DFT results

## ordered Hf0.5Zr0.5O2 (space group #7), (La_Zr + Y_Zr) complex, polar orthorhombic phase, Hf and Zr in alternate (001) planes, charge -1, spin 1/2, about C1 symmetry, nucleus: Y with 8 O at 2.14 to 2.92 Å, part of the defect, 2.23 Å from the atom with the most spin
DD-PBE0 on HSE06 geometries results
remark: this charge is never the stable one
Voronoi spin population of the atom: -0.006 electrons